Computed values

addition reaction MoO$_{2}$F$_{2}$ + SiH$_{2}$Cl$_{2}$ → MoO(SiH$_{2}$ClO)ClF$_{2}$ in the gas phase
functional: ωB97X-D3(BJ)
atomic charge of Mo in the first reactant from Hirshfeld population analysis: 1.10 e
second reactant's reacting Si–Cl bond length: 2.04 Å
Mayer bond index for the Si-Cl bond that reacts in the second reactant: 1.18
Hirshfeld charge at the Si center of the second reactant: 0.35 e

the gas-phase reaction Cd(OH)2 → Cd(OH) + OH
functional: ωB97M-V//PBE0-D3(BJ)
remark: not checked against measurements
reaction enthalpy for bond cleavage at 298 K: 344.8 kJ/mol
Gibbs free energy change of the reaction at 298 K and 1 bar: 302 kJ/mol
Gibbs free energy change of the reaction at 500 K and 1 bar: 273 kJ/mol
Gibbs free energy change of the reaction at 700 K and 1 bar: 244 kJ/mol

wurtzite Al$_{0.67}$Sc$_{0.33}$N alloyed with Ti at 8.33% of the metal sites and C at 8.33% of the non-metal sites, stress-free, one quasi-random Al28Sc16Ti4C4N44 cell, single domain
functional: LDA
remark: not checked against measurements
e33 piezoelectric coefficient: 3.37 C m⁻²
e31 piezoelectric coefficient: -0.84 C m⁻²
e15 piezoelectric coefficient: -0.19 C m⁻²
effective thin-film piezoelectric coefficient e$_{31}$,f: -3.90 C m⁻²

bixbyite-type Y$_{2}$O$_{3}$(111) with 6.2 HCl per nm² adsorbed on the clean surface, removal of one surface atom as YCl3(g), 1.94 nm² cell
functional: rev-vdW-DF2//r2SCAN+rVV10
remark: not checked against measurements; a rebuilt layer, which a real surface needn't reach; an upper bound
ΔE$_{removal}$ at the most favorable site found, with any ligands drawn from the surface: 5.73 eV